Calculated properties

According to RPBE//rev-vdW-DF2, fluorine transfer from adsorbed SiFI₃ to the Si-terminated HfSi(210) surface (b < c < a setting) to form adsorbed SiI₃ (remark: not checked against measurements; an adsorbate has partly split) has a surface reaction energy ΔE, each adsorbate in its own cell of -0.53 eV.
At the optB88-vdW//rev-vdW-DF2 level, the step NH₃* + F* → NH₂* + HF* on Rh(111) with a preadsorbed F coverage of 11.9 nm⁻² (cell cross-section 1.01 nm^2) (remark: not checked against measurements; an adsorbed state may be short-lived; the layer rearranges into a higher form than its reference, and a lower one may exist) shows a surface reaction energy ΔE, each adsorbate in its own cell of -0.08 eV.
According to rev-vdW-DF2, the reaction Zr(MeCp)* + H* → Zr* + MeCpH* on Al-terminated D023-ZrAl3(110) (MeCpH: 1-methylcyclopentadiene) (remark: this method puts whole depositions too far uphill) has a surface reaction energy ΔE, each adsorbate in its own cell of 2.26 eV.
At the RPBE//rev-vdW-DF2 level, the reaction Ti(CH3)Cl* → TiCl* + CH3* on Si/Ti-terminated Ti5Si3(0001) (remark: this method puts whole depositions too far uphill; the program warned about an electronic state) shows a surface reaction energy ΔE, each adsorbate in its own cell of -0.45 eV.
At the r2SCAN+rVV10//rev-vdW-DF2 level, the reaction SiH3Cl* → SiH2Cl* + H* on Co/Si-terminated CoSi(100) precovered with 1.9 (EtCp) per nm² (1.56 nm² cell) (remark: not checked against measurements; it may split as it lands; the slab's lower magnetic state isn't used) shows a surface reaction energy ΔE, each adsorbate in its own cell of -0.14 eV.
At the rev-vdW-DF2 on r2SCAN+rVV10 geometries level, the reaction Y-O + HBr → Y-Br + H-O of one molecule with one Y-O bond in Y₂O₃ glass (lowest value found among bonds of this type) (remark: the same calculation in r2SCAN+rVV10 missed its lab check on reaction energies; a learned potential made the glass; the search is unsure in glasses with a metal; the attacked bond doesn't fully break; includes a lasting rearrangement of the glass) shows a reaction energy ΔE referenced to the isolated molecule and the bare glass, negative if favorable of -1.32 eV.
According to HSE06-D3(BJ)//r2SCAN+rVV10 with a ωB97M-V cluster correction, the etch step (*O)SiF3 + *Si-F → *O-*Si + SiF4(g) (SiF4 leaving, with a neighbour's F; once the site has reacted with 2 HF) on amorphous SiO₂ with an areal fluorine density of 4.1 atoms/nm² (at the Si atom initially coordinated to three F at 1.56, 1.57 and 1.57 Å and one O at 1.60 Å, breaking the 1.60 Å bond, 1.45 nm² supercell) (remark: r2SCAN+rVV10 missed its lab check on desorption; one patch of a glass that a learned potential made; one site of one small amorphous model; the surface is metastable, as it has a lower form) has a reaction energy to separated products of 2.61 eV and a desorption energy of the gas-phase product of 0.48 eV.
At the RPBE//rev-vdW-DF2 level, the reaction CH3OH* → CH3O* + H* on Ir(111) precovered with 1.9 (Cp) per nm² (1.61 nm² cell) (remark: not checked against measurements; the layer has a lower arrangement that the search missed) shows a surface reaction energy ΔE, each adsorbate in its own cell of 0.41 eV.
At the RPBE//rev-vdW-DF2 level, the reaction Ta(CH3C(CH2)(CH3)N)* → Ta* + CH3C(CH2)(CH3)N* on Si-terminated TaSi2(10-12) precovered with 15.7 Si per nm² (1.53 nm² cell) (remark: this method puts whole depositions too far uphill; the surface itself rearranges; the layer rearranges into a lower form than its reference; an adsorbed state may be short-lived; the layer has a lower arrangement that the search missed; the layer is metastable) shows a surface reaction energy ΔE, each adsorbate in its own cell of 0.47 eV.
According to RPBE//rev-vdW-DF2, CH₂* → CH* + H* on Al/Ru-terminated RuAl(110) (remark: not checked against measurements) has a surface reaction energy ΔE, each adsorbate in its own cell of -0.61 eV.
According to r2SCAN+rVV10//rev-vdW-DF2, dissociation of adsorbed CH₃CH(CH₃)NC(CH₃)NC(CH₃)CH₃ into CH₃CH(CH₂)NC(CH₃)NC(CH₃)CH₃* and H* on Al-terminated NiAl(100) (remark: not checked against measurements) has a surface reaction energy ΔE, each adsorbate in its own cell of -0.68 eV.
At the RPBE//rev-vdW-DF2 level, the elementary step AlH₂I* → AlHI* + H* on the Al/Cu-terminated θ-CuAl₂(101) surface (remark: this method puts whole depositions too far uphill) shows a surface reaction energy ΔE, each adsorbate in its own cell of -0.18 eV.
At the rev-vdW-DF2 on r2SCAN+rVV10 geometries level, the reaction Si-H + HCl → Si-Cl + H2 of one molecule with one Si-H bond in a-SiCN:H (21 at.% H, Si₄₆N₃₂C₂₆H₂₈) (avg. over 3 typical bond sites) (remark: the same calculation in r2SCAN+rVV10 missed its lab check on reaction energies; the glass is a bond-switching model; this glass's gap and easiest reactions may be those of defects; many such bonds gave no path) shows an overall reaction energy from the separated molecule and glass to the reacted glass and gaseous by-product (negative if exothermic) of -0.92 eV.
According to r2SCAN+rVV10, the reaction Sc-O + HF → Sc-F + H-O of one molecule with one Sc-O bond in Sc₂O₃ glass (low-product bond of 2.11 Å, the attacked Sc in 6-fold O coordination, the leaving O in 4-fold Sc coordination at 101°, 104° and 113° to the bond) (remark: this method missed its lab check on reaction energies; a learned potential made the glass; other bonds change too; the search is unsure in glasses with a metal; the molecule falls apart with no barrier; the attacked bond doesn't fully break) has a reaction energy ΔE referenced to the isolated molecule and the bare glass, negative if favorable of -1.97 eV.
According to RPBE//rev-vdW-DF2, the reaction CH3OH* → CH2OH* + H* on Mo(321) precovered with 1.8 acac per nm² (1.67 nm² cell, acac: acetylacetonate) (remark: not checked against measurements; the layer has a lower arrangement that the search missed) has a surface reaction energy ΔE, each adsorbate in its own cell of -0.04 eV.
At the r2SCAN+rVV10//rev-vdW-DF2 level, Hf(NH)Br* → Hf(HBr)N* on Hf/N-terminated HfN(100) (remark: this method puts whole depositions too far uphill) shows a surface reaction energy ΔE, each adsorbate in its own cell of 3.62 eV.